Simulation summary

formula, space group, method, remark, result
PbSe2Ta, #187, r2SCAN, -, "ω_p,mid/ω_p,max (principal values) 1; flat-surface absorptance averaged over the solar spectrum 54 %; T_vis (daylight, 200 nm thick film) 0.00 %; negative of the ratio of the real to the imaginary part of the permittivity at 555 nm 0.00; reflectivity at 555 nm 36 %; polarised reflectance contrast ΔR at 555 nm 11 points"
RuSn2, #140, r2SCAN, -, "ω_p,mid/ω_p,max (principal values) 1; flat-surface absorptance averaged over the solar spectrum 45 %; T_vis (daylight, 10 nm thick film) 40 %; negative of the ratio of the real to the imaginary part of the permittivity at 633 nm 0.00; reflectivity at 633 nm 44 %; polarised reflectance contrast ΔR at 633 nm 13 points"
FeGe2Mn3, #72, r2SCAN, -, "ω_p,mid/ω_p,max (principal values) 0.96; flat-surface absorptance averaged over the solar spectrum 43 %; T_vis (daylight, 200 nm thick film) 0.00 %; negative of the ratio of the real to the imaginary part of the permittivity at 555 nm 0.14; reflectivity at 555 nm 54 %; polarised reflectance contrast ΔR at 555 nm 6 points"
AsTeY2, #166, r2SCAN, -, "ω_p,mid/ω_p,max (principal values) 1; flat-surface absorptance averaged over the solar spectrum 62 %; T_vis (daylight, 10 nm thick film) 60 %; negative of the ratio of the real to the imaginary part of the permittivity at 800 nm 0.00; reflectivity at 800 nm 28 %; polarised reflectance contrast ΔR at 800 nm 21 points"
S3Tm4, #166, r²SCAN+D4, -, "ω_p,mid/ω_p,max (principal values) 1; flat-surface absorptance averaged over the solar spectrum 34 %; polarised reflectance contrast ΔR at 1064 nm 11 points"
laitakarite (Bi4Se3), -, r²SCAN+D4, "only rough, in a semimetal", "ω_p,mid/ω_p,max (principal values) 1"
Ti4ZnBi2, I4/mcm, r²SCAN+rVV10, -, "ω_p,mid/ω_p,max (principal values) 0.59; flat-surface absorptance averaged over the solar spectrum 48 %; T_vis (daylight, 200 nm thick film) 0.00 %; negative of the ratio of the real to the imaginary part of the permittivity at 555 nm 0.00; reflectivity at 555 nm 47 %; polarised reflectance contrast ΔR at 555 nm 3 points"
CoSi2Tm, #63, r2SCAN, -, "ω_p,mid/ω_p,max (principal values) 0.86; flat-surface absorptance averaged over the solar spectrum 46 %; T_vis (daylight, 10 nm thick film) 38 %; negative of the ratio of the real to the imaginary part of the permittivity at 633 nm 0.00; reflectivity at 633 nm 45 %; polarised reflectance contrast ΔR at 633 nm 9 points"
Ag2CuSbTe4, #121, r²SCAN+rVV10, -, "ω_p,mid/ω_p,max (principal values) 1; flat-surface absorptance averaged over the solar spectrum 66 %; T_vis (daylight, 200 nm thick film) 0.00 %; negative of the ratio of the real to the imaginary part of the permittivity at 555 nm 0.00; reflectivity at 555 nm 34 %; polarised reflectance contrast ΔR at 555 nm 4 points"
Ge3Na2Zn, #8, r2SCAN, -, "ω_p,mid/ω_p,max (principal values) 0.67; flat-surface absorptance averaged over the solar spectrum 52 %; T_vis (daylight, 10 nm thick film) 22 %; negative of the ratio of the real to the imaginary part of the permittivity at 633 nm 0.00; reflectivity at 633 nm 47 %; polarised reflectance contrast ΔR at 633 nm 9 points"
Y3IrGa3, C2/m, r2SCAN, -, "ω_p,mid/ω_p,max (principal values) 0.69; flat-surface absorptance averaged over the solar spectrum 49 %; T_vis (daylight, 10 nm thick film) 31 %; negative of the ratio of the real to the imaginary part of the permittivity at 633 nm 0.00; reflectivity at 633 nm 47 %; polarised reflectance contrast ΔR at 633 nm 5 points"
Nb3S6Ti, #182, r2SCAN, "only rough, in a semimetal", "ω_p,mid/ω_p,max (principal values) 0.96"
Ti5Tl, Cmmm, r2SCAN, -, "ω_p,mid/ω_p,max (principal values) 0.68; flat-surface absorptance averaged over the solar spectrum 41 %; T_vis (daylight, 10 nm thick film) 19 %; negative of the ratio of the real to the imaginary part of the permittivity at 350 nm 0.27; reflectivity at 350 nm 52 %; polarised reflectance contrast ΔR at 350 nm 11 points"
NNi2, #123, r²SCAN+rVV10, -, "ω_p,mid/ω_p,max (principal values) 0.74; flat-surface absorptance averaged over the solar spectrum 43 %; T_vis (daylight, 10 nm thick film) 27 %; negative of the ratio of the real to the imaginary part of the permittivity at 633 nm 0.00; reflectivity at 633 nm 47 %; polarised reflectance contrast ΔR at 633 nm 8 points"
Cr2Te4V, #12, r²SCAN+rVV10, -, "ω_p,mid/ω_p,max (principal values) 0.94; flat-surface absorptance averaged over the solar spectrum 62 %; T_vis (daylight, 10 nm thick film) 44 %; negative of the ratio of the real to the imaginary part of the permittivity at 633 nm 0.00; reflectivity at 633 nm 35 %; polarised reflectance contrast ΔR at 633 nm 3 points"
C2GaV5, #194, r²SCAN+rVV10, -, "ω_p,mid/ω_p,max (principal values) 1; flat-surface absorptance averaged over the solar spectrum 43 %; T_vis (daylight, 10 nm thick film) 21 %; negative of the ratio of the real to the imaginary part of the permittivity at 633 nm 0.00; reflectivity at 633 nm 55 %; polarised reflectance contrast ΔR at 633 nm 3 points"